Relaxed structures from a DFT study of Bi on La's site in La2O3 (P-3m1)

They can include metastable forms and reference structures, such as a clean host or a free molecule. Learned potentials proposed many of the starting structures, and made any amorphous part.

A periodic cell (BiLa47O72, charge -2), relaxed in HSE06:
120
Lattice="0 13.6321 0 11.8057 -6.816 0 0 -6.816 -12.254" pbc="T T T"
O 5.944 -10.243 -12.247
O 9.724 -10.16 -12.152
O 4.25 -7.029 -12.156
O 7.915 -6.846 -12.206
O 5.908 -3.389 -12.179
O 11.664 -0.084 -12.189
O 3.939 0.073 -12.22
O 1.986 3.286 -12.162
O 1.973 -3.022 -12.146
La 0.009 -4.503 -10.79
La 3.931 -4.513 -10.799
La 2.007 5.69 -10.794
La 9.793 -7.964 -10.711
La 5.894 -7.942 -10.7
La 7.868 -4.545 -10.721
La 1.971 -1.125 -10.701
La 5.911 -1.138 -10.72
La 9.861 -1.134 -10.737
La 0.033 2.264 -10.722
La 3.913 2.254 -10.703
La 7.871 2.29 -10.723
O 1.975 -5.658 -10.151
O 11.77 -9.075 -10.055
O 9.839 -5.673 -10.063
O 5.897 -5.64 -10.054
O 7.888 -2.272 -10.068
O 9.856 1.151 -10.096
O 0.036 4.545 -10.097
O 7.864 -9.105 -10.002
O 3.963 -2.259 -10.044
O 5.902 1.128 -10.045
O 1.969 1.158 -9.987
O 3.916 4.519 -10.036
O 1.973 5.724 -8.351
O 9.81 -7.951 -8.268
O 0.012 -4.532 -8.345
O 3.916 -4.526 -8.335
O 7.874 -4.539 -8.278
O 11.803 -4.543 -8.279
O 5.936 -1.15 -8.28
O 9.862 -1.136 -8.304
O 7.875 2.254 -8.275
O 5.88 -7.937 -8.237
O 1.952 -1.136 -8.243
O 3.937 2.266 -8.245
La 9.855 1.143 -7.664
La 0.042 4.54 -7.656
La 1.973 7.973 -7.691
La 11.784 -9.083 -7.639
La 5.877 -5.657 -7.648
La 9.845 -5.683 -7.635
La 3.935 -2.251 -7.632
La 7.901 -2.266 -7.648
La 1.969 1.143 -7.576
La 5.897 1.126 -7.624
La 3.902 4.541 -7.631
La 7.848 4.531 -7.611
O 3.974 -0.056 -6.186
O 9.839 3.372 -6.151
O 1.929 3.499 -6.226
O 7.85 -6.818 -6.102
O 11.729 -6.83 -6.132
O 1.955 -3.386 -6.117
O 5.906 -3.441 -6.132
O 9.875 -3.423 -6.117
O 7.918 -0.032 -6.138
O 5.923 3.395 -6.123
O 0.006 6.866 -6.146
O 3.89 6.885 -6.15
La 9.827 -7.941 -4.611
La 7.829 -4.556 -4.632
La 3.926 -4.539 -4.618
La 11.738 -4.526 -4.58
La 1.943 -1.182 -4.587
La 5.923 -1.162 -4.645
La 9.842 -1.135 -4.618
La 3.974 2.288 -4.559
La 7.866 2.252 -4.614
La 11.789 2.252 -4.632
La 1.962 5.729 -4.646
La 5.898 5.679 -4.62
O 1.991 1.165 -4.137
O 9.768 -5.679 -3.978
O 3.963 -2.268 -4.004
O 7.906 -2.296 -3.985
O 5.924 1.086 -4.013
O 9.826 1.13 -3.953
O 7.836 4.515 -3.982
O 11.761 4.5 -3.992
O 0.019 4.586 -3.998
O 3.907 4.585 -4.031
O 5.883 7.936 -3.962
O 1.96 8 -3.964
O 7.837 -4.557 -2.187
O 5.968 -1.166 -2.235
O 9.843 -1.114 -2.173
O 7.842 2.239 -2.164
O 11.778 2.266 -2.184
O 4.147 2.394 -2.242
O 9.714 5.619 -2.196
O 5.867 5.671 -2.176
O 1.981 5.754 -2.234
O 3.956 9.087 -2.183
O 11.567 -4.309 -2.131
O 2.041 -1.443 -2.145
Bi 1.225 0.716 -1.823
La 9.765 -5.741 -1.559
La 11.711 4.525 -1.567
La 4.041 -2.282 -1.498
La 7.91 -2.293 -1.519
La 5.847 1.088 -1.526
La 9.819 1.14 -1.5
La 3.873 4.524 -1.534
La 7.795 4.499 -1.518
La 0.053 4.656 -1.498
La 5.883 7.932 -1.502
La 1.973 8.006 -1.513
O 9.817 3.397 -0.017
O 7.839 6.812 -0.009
O 0.022 6.874 -0.003

A periodic cell (BiLa47O72, charge -1, net moment 1 μB), relaxed in HSE06:
120
Lattice="0 13.6321 0 11.8057 -6.816 0 0 -6.816 -12.254" pbc="T T T"
O 7.886 -6.837 -12.251
O 11.79 -6.837 -12.251
O 0.283 -6.66 -12.152
O 7.587 0.156 -12.151
O 9.838 -3.744 -12.13
La 9.838 -1.147 -10.835
La 5.914 -7.958 -10.734
La 9.838 -7.99 -10.702
La 0.04 -4.577 -10.73
La 7.927 -4.574 -10.723
La 11.749 -4.574 -10.723
La 3.957 -4.524 -10.718
La 1.957 -1.142 -10.734
La 5.911 -1.087 -10.736
La 7.831 2.239 -10.73
La 3.913 2.292 -10.719
La 1.96 5.729 -10.736
O 9.838 1.097 -10.151
O 7.867 -9.098 -10.069
O 5.906 -5.684 -10.101
O 0.003 -2.282 -10.069
O 3.936 -2.258 -10.091
O 7.89 -2.263 -10.143
O 11.786 -2.263 -10.143
O 1.965 1.132 -10.101
O 3.934 4.558 -10.092
O 9.838 -5.771 -9.983
O 2.037 -5.648 -10.012
O 5.834 1.168 -10.012
O 5.912 -7.971 -8.311
O 9.838 -8.006 -8.265
O 0.014 -4.555 -8.303
O 3.95 -4.506 -8.277
O 7.907 -4.533 -8.299
O 11.77 -4.533 -8.299
O 1.959 -1.156 -8.311
O 9.838 -1.169 -8.301
O 5.92 -1.129 -8.292
O 3.921 2.31 -8.278
O 7.857 2.261 -8.303
O 1.95 5.686 -8.292
La 7.885 -2.272 -7.665
La 11.791 -2.272 -7.665
La 9.838 1.116 -7.66
La 5.921 -5.68 -7.644
La 9.838 -5.722 -7.582
La 0.008 -2.297 -7.614
La 3.94 -2.25 -7.646
La 1.95 1.136 -7.644
La 5.879 1.151 -7.624
La 7.863 4.519 -7.613
La 3.931 4.566 -7.646
La 1.991 7.967 -7.623
O 7.632 -6.673 -6.154
O 0.239 0.144 -6.154
O 1.945 -3.394 -6.137
O 5.917 -3.393 -6.105
O 9.838 -3.427 -6.098
O 3.935 0.003 -6.144
O 7.883 -0.019 -6.103
O 11.793 -0.019 -6.103
O 9.838 3.084 -6.137
O 1.954 3.423 -6.105
O 5.924 3.422 -6.137
O 3.936 6.819 -6.144
Bi 9.838 -7.961 -4.592
La 7.841 -4.56 -4.618
La 3.918 -4.523 -4.604
La 9.838 -1.172 -4.605
La 1.96 -1.095 -4.622
La 5.915 -1.142 -4.614
La 7.917 2.239 -4.617
La 11.76 2.24 -4.617
La 0.03 2.256 -4.618
La 3.953 2.293 -4.604
La 1.955 5.674 -4.614
La 5.911 5.721 -4.622
O 9.839 -5.745 -3.966
O 3.93 -2.253 -3.966
O 5.91 1.133 -3.966
O 3.941 4.563 -3.965
O 7.913 4.561 -3.97
O 11.761 4.562 -3.969
O 1.96 7.949 -3.966
O 7.86 -2.285 -3.942
O 9.838 1.076 -3.906
O 2.012 1.16 -3.93
O 0.01 4.531 -3.942
O 5.859 7.976 -3.931
O 7.879 -4.562 -2.185
O 11.797 -4.562 -2.185
O 9.838 -1.193 -2.158
O 1.95 -1.134 -2.196
O 5.905 -1.134 -2.169
O 3.975 2.303 -2.173
O 7.878 2.276 -2.181
O 11.798 2.276 -2.181
O 1.966 5.682 -2.169
O 5.921 5.682 -2.196
O 3.896 9.119 -2.173
La 9.838 -5.631 -1.49
La 3.923 -2.254 -1.523
La 7.867 -2.289 -1.515
La 1.992 1.148 -1.496
La 5.91 1.139 -1.523
La 9.838 1.096 -1.486
La 0.004 4.527 -1.515
La 7.816 4.51 -1.494
La 3.948 4.562 -1.523
La 1.96 7.956 -1.523
La 5.879 7.964 -1.496
La 0.054 11.326 -1.494
O 9.838 5.668 -1.189
O 5.939 3.445 -0.06
O 1.932 10.261 -0.06
O 9.838 -3.468 -0.04
O 3.932 0.017 -0.026
O 1.979 3.405 -0.001
O 3.939 6.833 -0.026
O 5.892 10.221 -0.001

A periodic cell (BiLa47O72), relaxed in HSE06:
120
Lattice="0 13.6321 0 11.8057 -6.816 0 0 -6.816 -12.254" pbc="T T T"
O 5.931 -10.22 -12.244
O 1.94 -3.404 -12.244
La 11.8 -11.341 -10.723
La 5.911 -7.963 -10.737
La 9.838 -7.94 -10.714
La 3.925 -4.554 -10.739
La 7.871 -4.543 -10.724
La 1.96 -1.147 -10.737
La 5.901 -1.149 -10.733
La 9.838 -1.137 -10.715
La 0 2.273 -10.724
La 3.946 2.262 -10.739
La 7.876 2.291 -10.723
La 1.97 5.667 -10.733
O 7.886 -9.078 -10.06
O 11.79 -9.079 -10.06
O 1.957 -5.693 -10.105
O 5.901 -5.681 -10.11
O 9.838 -5.679 -10.067
O 3.939 -2.281 -10.1
O 7.865 -2.272 -10.07
O 1.97 1.135 -10.11
O 5.914 1.123 -10.105
O 9.838 1.143 -10.081
O 0.006 4.544 -10.07
O 3.932 4.535 -10.1
O 5.899 -7.975 -8.32
O 0.022 -4.53 -8.309
O 3.909 -4.541 -8.313
O 7.882 -4.536 -8.31
O 11.795 -4.536 -8.31
O 1.972 -1.159 -8.32
O 9.838 -1.159 -8.27
O 5.896 -1.14 -8.294
O 3.962 2.275 -8.313
O 7.849 2.286 -8.309
O 1.975 5.676 -8.294
O 9.838 -7.944 -8.237
La 5.906 -5.689 -7.644
La 9.838 -5.669 -7.609
La 0.004 -2.269 -7.606
La 3.928 -2.281 -7.648
La 7.865 -2.278 -7.639
La 1.965 1.127 -7.644
La 5.908 1.134 -7.648
La 9.838 1.152 -7.635
La 0.005 4.538 -7.639
La 3.943 4.535 -7.648
La 7.867 4.548 -7.606
La 1.962 7.949 -7.647
O 7.647 -6.698 -6.17
O 0.224 0.119 -6.169
O 9.838 3.166 -6.169
O 9.838 -3.457 -6.114
O 1.952 -3.392 -6.118
O 5.892 -3.42 -6.12
O 3.927 0.001 -6.113
O 7.855 0.012 -6.113
O 1.979 3.396 -6.12
O 5.919 3.424 -6.118
O 0.016 6.828 -6.113
O 3.944 6.817 -6.113
La 7.848 -4.569 -4.616
La 3.924 -4.533 -4.597
La 9.838 -1.157 -4.607
La 1.966 -1.105 -4.619
La 5.901 -1.132 -4.609
La 0.023 2.247 -4.616
La 3.946 2.283 -4.597
La 7.896 2.257 -4.617
La 11.78 2.257 -4.617
La 1.97 5.684 -4.609
La 5.905 5.711 -4.618
Bi 9.838 -7.961 -4.45
O 9.838 -5.762 -3.976
O 7.865 -2.285 -3.965
O 0.006 4.531 -3.965
O 7.932 4.577 -3.98
O 11.744 4.577 -3.98
O 3.931 -2.263 -3.949
O 5.908 1.14 -3.947
O 9.838 1.099 -3.923
O 1.995 1.152 -3.909
O 3.94 4.553 -3.949
O 1.963 7.956 -3.947
O 5.876 7.968 -3.909
O 9.838 5.671 -2.28
O 7.884 -4.557 -2.172
O 11.792 -4.557 -2.172
O 9.838 -1.158 -2.175
O 1.953 -1.139 -2.175
O 5.907 -1.134 -2.167
O 7.877 2.279 -2.173
O 11.8 2.279 -2.173
O 1.964 5.682 -2.167
O 5.918 5.677 -2.175
O 3.945 2.283 -2.144
O 3.926 9.099 -2.144
La 9.838 -5.679 -1.486
La 3.929 -2.256 -1.518
La 7.87 -2.282 -1.522
La 1.971 1.137 -1.508
La 5.912 1.138 -1.516
La 9.838 1.116 -1.512
La 0.001 4.534 -1.522
La 7.858 4.535 -1.489
La 3.942 4.56 -1.518
La 1.959 7.954 -1.516
La 5.9 7.953 -1.508
La 0.013 11.351 -1.489
O 9.838 -3.427 0
O 3.921 -0.008 -0.013
O 7.892 -0.005 -0.004
O 11.784 -0.005 -0.003
O 5.939 3.432 -0.012
O 9.838 3.462 -0.009
O 3.95 6.808 -0.013
O 7.932 6.771 -0.035
O 11.744 6.771 -0.035
O 1.932 10.248 -0.012

A periodic cell (BiLa47O72, charge +1, net moment 1 μB), relaxed in HSE06:
120
Lattice="0 13.6321 0 11.8057 -6.816 0 0 -6.816 -12.254" pbc="T T T"
O 4.109 -6.893 -12.184
O 1.968 -3.285 -12.204
O 11.632 -0.077 -12.184
La 0.011 -4.572 -10.779
La 3.924 -4.572 -10.779
La 1.968 5.677 -10.781
La 9.849 -7.953 -10.739
La 5.899 -7.938 -10.73
La 7.857 -4.536 -10.73
La 11.796 -4.538 -10.745
La 1.968 -1.168 -10.746
La 5.892 -1.137 -10.739
La 9.842 -1.122 -10.73
La 3.945 2.278 -10.745
La 7.884 2.28 -10.731
O 7.894 -9.089 -10.084
O 11.787 -9.112 -10.091
O 1.968 -5.701 -10.114
O 5.912 -5.659 -10.057
O 9.826 -5.676 -10.105
O 3.954 -2.296 -10.091
O 7.847 -2.273 -10.084
O 1.968 1.142 -10.139
O 5.915 1.14 -10.105
O 9.829 1.157 -10.057
O 0.005 4.531 -10.083
O 3.93 4.531 -10.083
O 5.911 -7.951 -8.271
O 9.853 -7.941 -8.298
O 0.017 -4.565 -8.306
O 3.919 -4.565 -8.306
O 11.803 -4.553 -8.32
O 7.87 -4.529 -8.28
O 1.968 -1.148 -8.317
O 5.889 -1.125 -8.298
O 9.83 -1.135 -8.271
O 3.938 2.263 -8.32
O 7.871 2.287 -8.28
O 1.968 5.667 -8.32
La 9.828 -5.672 -7.66
La 0.001 -2.302 -7.671
La 3.934 -2.302 -7.671
La 1.968 1.128 -7.693
La 5.913 1.144 -7.66
La 0 4.544 -7.667
La 3.935 4.544 -7.667
La 1.968 7.92 -7.659
La 5.895 -5.67 -7.642
La 7.85 -2.255 -7.645
La 9.846 1.146 -7.642
La 7.891 4.561 -7.645
O 7.916 -6.806 -6.117
O 1.968 -3.359 -6.107
O 5.856 -3.387 -6.131
O 9.893 -3.445 -6.107
O 0.065 0.038 -6.09
O 3.87 0.038 -6.09
O 7.825 0.01 -6.117
O 1.968 3.347 -6.111
O 5.848 3.371 -6.108
O 9.885 3.429 -6.131
O 0.027 6.783 -6.114
O 3.908 6.783 -6.114
La 11.793 -4.538 -4.685
La 1.968 -1.141 -4.683
La 3.949 2.278 -4.685
La 9.844 -7.952 -4.609
La 7.885 -4.561 -4.608
La 3.932 -4.528 -4.599
La 5.897 -1.136 -4.609
La 9.853 -1.145 -4.61
La 7.856 2.255 -4.608
La 1.968 5.684 -4.603
La 5.888 5.671 -4.61
La 0.004 9.104 -4.599
O 7.876 -2.281 -3.983
O 9.842 1.133 -3.972
O 7.865 4.535 -3.983
O 5.899 7.949 -3.972
O 9.873 -5.664 -3.926
O 3.893 -2.25 -3.915
O 1.968 1.144 -3.867
O 5.868 1.152 -3.926
O 0.001 4.506 -3.922
O 3.934 4.506 -3.922
O 1.968 7.962 -3.95
O 0.042 11.382 -3.915
O 7.871 -4.555 -2.184
O 5.923 -1.151 -2.202
O 9.84 -1.139 -2.182
O 7.87 2.261 -2.184
O 11.8 2.279 -2.162
O 1.968 5.701 -2.178
O 5.901 5.677 -2.183
O 9.818 5.665 -2.202
O 3.941 9.095 -2.162
O 1.968 -0.945 -2.075
O 0.14 2.189 -2.101
O 3.795 2.189 -2.102
Bi 1.968 1.161 -1.728
La 9.812 -5.719 -1.492
La 3.979 -2.268 -1.488
La 7.881 -2.287 -1.532
La 5.929 1.097 -1.492
La 9.835 1.131 -1.526
La 7.86 4.529 -1.532
La 11.762 4.548 -1.488
La 0.011 4.579 -1.495
La 3.925 4.579 -1.495
La 5.906 7.947 -1.526
La 1.968 7.97 -1.518
O 5.885 -3.385 -0.032
O 9.856 -3.436 -0.047
O 7.833 0.016 -0.035
O 11.785 -0.049 -0.034
O 5.885 3.38 -0.047
O 9.856 3.431 -0.032
O 3.956 6.767 -0.033
O 7.908 6.832 -0.035
O 1.968 10.277 -0.045

A periodic cell (BiLa47O72, charge +1, net moment 1 μB), relaxed in HSE06:
120
Lattice="0 13.6321 0 11.8057 -6.816 0 0 -6.816 -12.254" pbc="T T T"
O 0.14 -6.723 -12.251
O 3.797 -6.724 -12.25
O 0.042 0.001 -12.252
O 3.895 0.001 -12.252
O 7.856 -6.814 -12.228
O 7.887 0.002 -12.229
La 9.862 -7.958 -10.774
La 5.88 -1.143 -10.774
La 5.945 -7.989 -10.731
La 7.865 -4.613 -10.748
La 0.006 -4.536 -10.689
La 3.93 -4.537 -10.689
La 11.784 -4.515 -10.723
La 9.797 -1.173 -10.731
La 1.968 -1.036 -10.696
La 7.878 2.203 -10.748
La 3.958 2.301 -10.723
La 1.968 5.727 -10.712
O 7.888 -9.146 -10.174
O 7.854 -2.33 -10.174
O 5.889 -5.713 -10.091
O 9.854 -5.691 -10.108
O 0.041 -2.249 -10.09
O 3.895 -2.249 -10.09
O 5.889 1.125 -10.109
O 9.854 1.103 -10.091
O 1.968 1.207 -10.098
O -0.001 4.563 -10.091
O 3.937 4.563 -10.091
O 1.968 -5.634 -10.009
O 9.791 -7.99 -8.399
O 5.951 -1.174 -8.399
O 5.945 -7.973 -8.319
O 7.856 -4.576 -8.323
O 9.797 -1.157 -8.319
O 7.886 2.241 -8.323
O 1.968 5.746 -8.331
O 11.778 -11.352 -8.247
O 3.964 -4.536 -8.247
O 11.804 -4.54 -8.236
O 1.968 -1.054 -8.227
O 3.938 2.276 -8.236
La 7.861 -2.317 -7.662
La 7.881 4.499 -7.662
La 11.771 -9.051 -7.644
La 5.91 -5.711 -7.636
La 9.823 -5.741 -7.65
La 3.971 -2.235 -7.644
La 5.919 1.075 -7.65
La 9.832 1.105 -7.636
La 1.968 1.196 -7.577
La 0.025 4.589 -7.645
La 3.911 4.589 -7.645
La 1.968 7.989 -7.618
O 11.496 -6.966 -6.2
O 4.247 -0.15 -6.2
O 1.968 3.706 -6.22
O 7.891 -6.835 -6.105
O 1.969 -3.365 -6.097
O 5.947 -3.373 -6.097
O 9.807 -3.42 -6.071
O 7.85 -0.019 -6.105
O 11.772 -0.038 -6.12
O 5.936 3.396 -6.071
O 9.795 3.443 -6.097
O 3.97 6.779 -6.12
O 1.968 1.131 -4.942
La 11.772 -4.541 -4.702
La 1.968 -1.166 -4.693
La 3.97 2.276 -4.701
La 9.833 -7.949 -4.601
La 3.939 -4.538 -4.601
La 7.88 -4.531 -4.584
La 5.909 -1.133 -4.601
La 9.832 -1.145 -4.587
La 7.862 2.286 -4.584
La 11.803 2.278 -4.601
La 1.968 5.658 -4.616
La 5.91 5.671 -4.587
O 1.968 7.949 -3.972
O 9.861 -5.648 -3.897
O 3.9 -2.267 -3.917
O 7.877 -2.272 -3.89
O 11.79 -2.318 -3.92
O 9.837 1.138 -3.937
O 5.881 1.168 -3.897
O 3.952 4.498 -3.92
O 7.865 4.544 -3.89
O 5.905 7.954 -3.937
O 0.036 11.365 -3.917
O 1.968 -0.802 -2.265
O 0.29 2.102 -2.281
O 3.646 2.102 -2.28
O 0.012 9.1 -2.178
O 3.924 9.1 -2.177
O 7.887 -4.549 -2.12
O 5.883 -1.125 -2.102
O 9.859 -1.147 -2.126
O 7.856 2.267 -2.12
O 1.968 5.655 -2.15
O 5.884 5.669 -2.126
O 9.859 5.691 -2.102
La 9.885 -5.666 -1.521
La 3.904 -2.262 -1.525
La 7.862 -2.266 -1.501
La 5.858 1.15 -1.521
La 9.853 1.146 -1.513
La 0.017 4.499 -1.532
La 3.92 4.499 -1.532
La 7.88 4.55 -1.501
La 1.968 7.937 -1.523
La 5.89 7.962 -1.513
La 0.033 11.37 -1.525
Bi 1.968 1.144 -1.264
O 10.005 -3.49 -0.087
O 5.737 3.326 -0.087
O 1.968 10.369 -0.11
O 1.967 3.243 -0.036
O 9.91 3.403 -0.013
O 5.833 10.218 -0.013

A periodic cell (BiLa47O72, charge +2), relaxed in HSE06:
120
Lattice="0 13.6321 0 11.8057 -6.816 0 0 -6.816 -12.254" pbc="T T T"
O 7.882 -6.839 -12.199
O 9.899 -3.426 -12.246
O 0.049 0.025 -12.236
O 3.887 0.025 -12.236
O 7.86 -0.023 -12.199
O 5.843 3.39 -12.246
La 9.889 -7.956 -10.773
La 5.853 -1.14 -10.773
La 6.019 -8.037 -10.714
La 7.853 -4.648 -10.744
La 0.021 -4.538 -10.663
La 3.916 -4.538 -10.663
La 11.76 -4.493 -10.72
La 9.723 -1.22 -10.714
La 1.968 -0.955 -10.676
La 7.889 2.168 -10.744
La 3.982 2.323 -10.72
La 1.968 5.747 -10.687
O 7.933 -9.181 -10.171
O 7.809 -2.365 -10.172
O 5.857 -5.755 -10.126
O 9.852 -5.693 -10.099
O 0.086 -2.251 -10.112
O 3.85 -2.251 -10.112
O 11.788 -2.209 -10.121
O 5.89 1.123 -10.099
O 9.885 1.061 -10.126
O 1.968 1.267 -10.097
O 3.953 4.607 -10.121
O 1.968 -5.625 -9.932
O 9.813 -7.997 -8.404
O 5.929 -1.181 -8.404
O 5.984 -7.998 -8.319
O 7.834 -4.603 -8.326
O 9.758 -1.182 -8.319
O 7.908 2.213 -8.326
O 1.968 5.742 -8.313
O 11.764 -11.346 -8.219
O 3.978 -4.53 -8.219
O 11.786 -4.516 -8.233
O 1.968 -1.009 -8.221
O 3.956 2.3 -8.233
La 11.786 -9.044 -7.639
La 5.902 -5.738 -7.632
La 9.815 -5.748 -7.644
La 7.827 -2.343 -7.645
La 3.956 -2.228 -7.639
La 5.927 1.068 -7.643
La 9.84 1.078 -7.632
La 1.968 1.244 -7.583
La 7.915 4.473 -7.645
La 0.015 4.608 -7.644
La 3.921 4.608 -7.644
La 1.968 7.994 -7.586
O 11.472 -6.966 -6.178
O 4.27 -0.15 -6.178
O 1.968 3.719 -6.217
O 7.906 -6.846 -6.082
O 5.952 -3.361 -6.071
O 9.777 -3.43 -6.052
O 1.968 -3.338 -6.11
O 11.746 -0.058 -6.129
O 7.835 -0.03 -6.082
O 5.965 3.386 -6.052
O 9.79 3.455 -6.071
O 3.996 6.758 -6.129
O 1.968 1.136 -5.009
La 11.772 -4.549 -4.723
La 1.968 -1.149 -4.713
La 3.97 2.268 -4.723
La 9.839 -7.944 -4.585
La 3.948 -4.535 -4.596
La 7.88 -4.529 -4.57
La 9.818 -1.15 -4.581
La 5.903 -1.128 -4.585
La 7.862 2.287 -4.57
La 11.794 2.281 -4.596
La 1.968 5.639 -4.607
La 5.924 5.666 -4.581
O 1.968 7.938 -3.984
O 9.871 -5.637 -3.868
O 3.884 -2.265 -3.898
O 7.864 -2.27 -3.856
O 11.783 -2.331 -3.91
O 9.839 1.135 -3.927
O 5.871 1.179 -3.868
O 3.959 4.485 -3.91
O 7.878 4.546 -3.856
O 5.903 7.951 -3.927
O 0.052 11.367 -3.898
O 1.968 -0.705 -2.291
O 0.37 2.061 -2.31
O 3.566 2.061 -2.31
O 0.015 9.103 -2.174
O 3.922 9.103 -2.174
O 7.892 -4.558 -2.096
O 9.865 -1.153 -2.114
O 7.85 2.258 -2.096
O 1.968 5.633 -2.117
O 5.877 5.663 -2.114
O 5.861 -1.113 -2.039
O 9.881 5.703 -2.039
La 9.892 -5.648 -1.521
La 3.886 -2.273 -1.529
La 7.861 -2.267 -1.486
La 9.855 1.142 -1.506
La 5.85 1.168 -1.521
La 0.002 4.488 -1.542
La 3.934 4.488 -1.542
La 7.881 4.549 -1.486
La 1.968 7.931 -1.525
La 5.887 7.958 -1.506
La 0.05 11.359 -1.529
Bi 1.968 1.145 -1.279
O 10.049 -3.508 -0.114
O 0.391 0.249 -0.09
O 3.545 0.249 -0.09
O 1.968 2.974 -0.117
O 5.693 3.308 -0.114
O 1.968 10.416 -0.146

A periodic cell (BiLa47O72), relaxed in HSE06:
120
Lattice="0 13.6321 0 11.8057 -6.816 0 0 -6.816 -12.254" pbc="T T T"
O 4.16 -6.938 -12.213
O 1.968 -3.168 -12.213
O 11.582 -0.122 -12.213
La 11.802 -11.367 -10.775
La 3.94 -4.551 -10.775
La 1.968 5.665 -10.773
La 9.844 -7.953 -10.734
La 5.901 -7.946 -10.737
La 7.864 -4.539 -10.733
La 11.801 -4.541 -10.742
La 1.968 -1.156 -10.746
La 5.898 -1.137 -10.734
La 9.841 -1.13 -10.737
La 3.941 2.275 -10.742
La 7.878 2.277 -10.733
O 7.898 -9.095 -10.068
O 11.785 -9.106 -10.073
O 1.968 -5.692 -10.145
O 5.907 -5.661 -10.061
O 9.831 -5.68 -10.088
O 3.957 -2.29 -10.073
O 7.844 -2.279 -10.068
O 5.911 1.137 -10.088
O 1.968 1.156 -10.112
O 9.835 1.155 -10.061
O 0.012 4.533 -10.072
O 3.924 4.533 -10.072
O 5.906 -7.955 -8.272
O 9.85 -7.943 -8.277
O 0.016 -4.557 -8.322
O 3.92 -4.557 -8.322
O 7.874 -4.539 -8.282
O 11.8 -4.548 -8.312
O 1.968 -1.146 -8.301
O 5.892 -1.127 -8.277
O 9.836 -1.139 -8.272
O 3.942 2.268 -8.312
O 7.868 2.277 -8.282
O 1.968 5.676 -8.314
La 0.006 -2.295 -7.659
La 3.93 -2.295 -7.659
La 1.968 1.133 -7.667
La 0.001 4.54 -7.657
La 3.935 4.54 -7.657
La 1.968 7.937 -7.668
La 5.895 -5.673 -7.645
La 9.836 -5.67 -7.649
La 7.86 -2.266 -7.643
La 5.906 1.146 -7.649
La 9.847 1.143 -7.645
La 7.882 4.55 -7.643
O 7.885 -6.811 -6.114
O 1.968 -3.392 -6.127
O 5.876 -3.416 -6.137
O 9.875 -3.436 -6.115
O 0.062 0.042 -6.093
O 3.874 0.042 -6.093
O 7.856 0.005 -6.114
O 1.968 3.351 -6.119
O 5.867 3.38 -6.115
O 9.866 3.4 -6.137
O 0.022 6.817 -6.124
O 3.914 6.817 -6.124
La 9.835 -7.957 -4.62
La 7.878 -4.564 -4.609
La 3.936 -4.537 -4.606
La 11.794 -4.538 -4.638
La 1.968 -1.141 -4.641
La 5.907 -1.141 -4.62
La 9.847 -1.142 -4.612
La 3.948 2.278 -4.638
La 7.864 2.252 -4.609
La 1.968 5.697 -4.616
La 5.895 5.674 -4.612
La 0 9.095 -4.606
O 9.854 -5.681 -3.952
O 3.922 -2.263 -3.955
O 7.881 -2.287 -3.983
O 5.888 1.135 -3.952
O 9.842 1.13 -3.96
O 0.007 4.533 -3.955
O 3.929 4.533 -3.955
O 7.861 4.529 -3.983
O 5.9 7.946 -3.96
O 1.968 7.97 -3.953
O 0.014 11.37 -3.955
O 1.968 1.141 -3.847
O 7.875 -4.557 -2.178
O 5.931 -1.156 -2.219
O 1.968 -1.058 -2.152
O 9.843 -1.144 -2.18
O 7.866 2.259 -2.178
O 11.8 2.281 -2.162
O 1.968 5.714 -2.204
O 5.899 5.672 -2.18
O 9.811 5.66 -2.219
O 3.941 9.097 -2.162
O 0.062 2.236 -2.148
O 3.874 2.236 -2.148
Bi 1.968 1.141 -1.677
La 9.841 -5.715 -1.509
La 3.959 -2.25 -1.511
La 7.882 -2.287 -1.53
La 5.901 1.101 -1.509
La 9.836 1.128 -1.519
La 7.86 4.529 -1.53
La 0.027 4.556 -1.511
La 3.91 4.556 -1.511
La 11.783 4.566 -1.511
La 5.906 7.944 -1.519
La 1.968 7.97 -1.521
O 5.914 -3.4 -0.007
O 9.855 -3.428 -0.009
O 7.863 -0.005 -0.014
O 11.79 -0.016 -0.014
O 5.887 3.388 -0.009
O 9.828 3.416 -0.007
O 3.952 6.8 -0.014
O 7.879 6.811 -0.014
O 1.968 10.27 -0.014
